Formula & Symmetry & Case & Method & Third-order force as a percentage of the second-order force for classical thermal displacements & Four-phonon percentage of the total scattering rate of heat-carrying phonons & Percentage contribution of tunneling to thermal conductivity \\
\hline
AsCu$_{2}$P$_{3}$Si$_{2}$ & #5 & evaluated at temperature T = 600 K & r²SCAN & 28 & 13 & 3 \\
AsPSr$_{2}$Zn & #36 & evaluated at temperature T = 300 K & r2SCAN+rVV10 & 18 & 19 & 20 \\
MnCrSnO6 & P42nm & at 600 K & r2SCAN+U & 19 & 5 & 10 \\
magnesium tin oxide (Mg$_{2}$SnO$_{4}$) & #55 & evaluated at temperature T = 600 K & r²SCAN & 20 & 14 & 14 \\
Zr$_{2}$Pd$_{2}$InBi intermetallic & #122 & evaluated at temperature T = 300 K & r²SCAN & 15 & 3 & 2 \\
Ag$_{2}$O$_{4}$Te & #12 & evaluated at temperature T = 600 K & r²SCAN & 25 & 23 & 14 \\
BaSc2Si3O10 & P21/m & at 300 K & r²SCAN & 13 & 6 & 12 \\
Sr3BiAlO6 & P21/c & at 300 K & r²SCAN & 16 & 5 & 13 \\
zirconium germanide (ZrGe$_{2}$) & #63 & evaluated at temperature T = 300 K & r²SCAN & 15 & 9 & 1 \\
Y2TiVO6 & P21/c & at 300 K & r2SCAN+U & 15 & 7 & 9 \\
YOF & P21/c & at 600 K & r²SCAN & 20 & 19 & 15 \\
chalcopyrite AgInTe$_{2}$ & - & evaluated at temperature T = 300 K & r2SCAN+rVV10 & 24 & 35 & 6 \\